CuScSSe (Pmm2) / DFT-PBEsol / heat of formation -1.1 eV/atom
β-BiPd / DFT-r2SCAN (remark: doubtful: it includes the strain energy of another functional's geometry) / heat of formation -0.2 eV/atom
TaSbO5 (Pm), +3.6% uniaxial strain along [010] / DFT-PBEsol / calculated Eg (direct) 0.800 eV
trirutile CoO6Ta2 / DFT-PBEsol / max. atomic spin moment ms 2.548 μ_B
AlNi2W (#225) / DFT-PBEsol (remark: without LO-TO splitting) / ω_max(Γ) 310 1/cm
HfO6SnSr2 (#12) / optB88-vdW (remark: doubtful) / electron band mass 0.40 mₑ
Ge2O8SiSn (#71), under uniaxial strain of +1.5% in the [001] direction / DFT-PBEsol / volume 10 Å³/atom
In2AlSbAs2 (Imm2), on the lattice of In2GaSbAs2 / DFT-PBEsol / lowest optical phonon frequency at Γ (imaginary shown as negative) 48.86 1/cm
GaAl2N3 (P-3m1), +2.4% biaxial strain in the (10-10) plane / DFT-PBEsol / c lattice constant 7.287 angstrom / crystallographic density Dx 5.100 g/cm^3 / average nearest-neighbor distance 2.032 angstrom / shortest Ga–neighbor distance in the first coordination shell 2.073 angstrom / maximum first-shell Ga–neighbour separation r_max 2.140 angstrom / perpendicular strain ε⊥ along the (10-10) normal -0.949 %
Ga2InN5Sc2 (#160) / DFT-PBEsol / orientationally averaged effective hole mass (harmonic average) 0.650 mₑ
HfSSe3Sn (#156), (0001) in-plane biaxial strain of -1.5% / PBE+D3(BJ) / total energy per atom referenced to zero strain 5.202 meV atom⁻¹ / mean in-plane stress σ∥ (positive = tensile) -2.271 GPa
O4SbSc (#82) / PBEsol0 / calculated Eg (direct) 6.247 eV
CuFe2Ni2Pt3 (#47) / DFT-PBE (remark: not the ground state; doubtful: it includes the strain energy of another functional's geometry) / heat of formation -0.2 eV/atom
AlIn3N4 (#7), (001) in-plane biaxial strain of +2% / MACE-MPA-0 (machine-learned potential) / total energy per atom referenced to zero strain 8.362 meV atom⁻¹ / mean in-plane stress σ∥ (positive = tensile) 4.530 GPa
NbO6Pb2Sn (#123) / SevenNet-0 (machine-learned potential) / lowest optical phonon frequency at Γ (imaginary shown as negative) -100.2 1/cm
Nb4OP2 (#187) / DFT-PBEsol / lattice parameter a 3.473 angstrom / c lattice constant 10.30 angstrom / crystallographic density Dx 6.940 g/cm^3 / average nearest-neighbor distance 2.256 angstrom
HfZrN2 (P4/mmm), +1.6% biaxial strain in the (001) plane, other dimensions held / DFT-PBEsol / lowest optical phonon frequency at Γ (imaginary shown as negative) 170.9 1/cm
cubic CsI3Pb / DFT-PBE / calculated Eg (direct) 1.274 eV
GeN2OSi (#8), under uniaxial strain of +3% in the [010] direction / DFT (LDA) / calculated energy gap 3.2 eV
MgW (#65), (010) in-plane biaxial strain of -1% / DFT-PBEsol / lowest optical phonon frequency at Γ (imaginary shown as negative) 109.5 1/cm
Ge2NiPtTi2 (#115) / GW (G0W0 from PBE) / calculated energy gap 0.6 eV
Mo3Te8W (#44), under uniaxial strain of +0.5% in the [100] direction / DFT-PBE (remark: doubtful: the k-points may have missed a band edge, or a crossing of bands) / electron band mass 0.50 mₑ
Al2NP (#160) / PBE0 / calculated energy gap 1.0 eV
Ba3FO4V (#140) / DFT-r2SCAN / net magnetic moment μ 0.2 μ_B/atom